First-principles data

Task: estimate the r2SCAN+rVV10 result for tetragonal K₂BiAlTe₄ in I4̄2m.
Answer: effective hole mass parallel to the ab plane 0.99 m_e and hole mass parallel to the c-axis 0.23 m_e

Task: estimate the r2SCAN+rVV10 result for monoclinic C₃H₇ClFN in P2₁/c.
Answer: hole effective mass along the b axis 2.1 m_e, effective mass of holes at 5° to the c-axis 12 m_e and valence-band hole effective mass at an angle of 5° to the reciprocal axis a* 44 m_e

Q: What does r2SCAN+rVV10 give for orthorhombic FrCuNpTe₃ in Cmcm?
A: The hole eff. mass (a direction) is 0.80 m_e, the hole mass parallel to the c-axis is 3.4 m_e and the hole effective mass along the b axis is 12 m_e.

Q: What does r2SCAN meta-GGA give for LiLa2ReO6 in P21/c?
A: The valence-band hole effective mass at an angle of 22° to the reciprocal axis a* is 7.2 m_e and the hole effective mass along the b axis is 13 m_e.